Al6As5Sb (P-4m2)
functional: DFT (PBEsol)
remark: doubtful
electron effective mass: 0.26 m₀

AgZnSO4F (C2/c)
functional: r2SCAN meta-GGA
electron effective mass: 0.45 m₀

Li3H3As2 (Pm)
functional: DFT (PBEsol)
electron effective mass: 0.57 m₀

InGa4AlNP5 (Cm)
functional: r2SCAN meta-GGA
electron effective mass: 0.11 m₀

SrB2O4 (Cccm)
functional: DFT (PBEsol)
electron effective mass: 0.84 m₀

RbNa2P (Fm-3m)
functional: r2SCAN meta-GGA
electron effective mass: 0.16 m₀

ordered AuIn0.5Al0.5Se2 (I-4)
functional: HSE06 hybrid DFT
electron effective mass: 0.06 m₀

Sc2ZnGeN4 (I-4)
functional: r²SCAN+D3(BJ)-ATM
electron effective mass: 1.27 m₀

Hf2CN4 (P-3m1)
functional: DFT (PBEsol)
electron effective mass: 1.09 m₀

YIn2AlN4 (Cmmm)
functional: TASK
electron effective mass: 0.16 m₀

CdPb2S3 (Immm)
functional: AM05
remark: doubtful
electron effective mass: 0.19 m₀

ordered K0.5Li0.5SnBr3 (R3)
functional: DFT-LDA
electron effective mass: 0.67 m₀

SrSn2Te3 (P-3m1)
functional: HSE06 hybrid DFT
electron effective mass: 0.18 m₀

ordered Ga0.625Al0.375P (R3m)
functional: r²SCAN+rVV10
electron effective mass: 0.39 m₀

ordered Ga1.5In0.5S3 (R3)
functional: DFT (PBEsol)
electron effective mass: 0.07 m₀

BGaAlP3 (P3m1)
functional: DFT (PBEsol)
remark: doubtful
electron effective mass: 0.38 m₀